Simulation summary

When GeK₄Se₄ (No. 62) (temperature: 300) is calculated with Boltzmann equation in PET-MAD, on a structure that the potential relaxed and DFT didn't, the avg. phonon linewidth/frequency (300 K, BTE, ML potential) is 10.2 %.
We ran Boltzmann equation in PET-MAD, on a structure that the potential relaxed and DFT didn't on LiNaO₄S (No. 148) (temperature: 300) and found that its avg. phonon linewidth/frequency (300 K, BTE, ML potential) is 8.7 %.